nitrogen (N) [C2/c], under 4 GPa by rev-vdW-DF2 (remark: doubtful) => m_e* 1.61 m_0
C2H10BN [P21/c], at 1.5 GPa by r²SCAN+rVV10 (remark: doubtful) => m_e* 1.91 m_0
As3N5 [C2/c] by vdW-DF-C09 => m_e* 0.39 m_0
NbRb3O4 [I-42m], (100) biaxial strain, ε_∥ = +4.5%, ε_⊥ = 0 by HSE06 => m_e* 0.61 m_0
ScLaMgO4 [Aem2] by PBEsol => m_e* 1.09 m_0
Zn3Be2S3Te2 [R3m] by r²SCAN+SOC => m_e* 0.23 m_0
C3I3Sb3 [R-3c], at 3 GPa by r²SCAN+D3(BJ) => m_e* 0.57 m_0
NbTl2CsSe4 [I-42m] by r2SCAN (remark: doubtful) => m_e* 1.12 m_0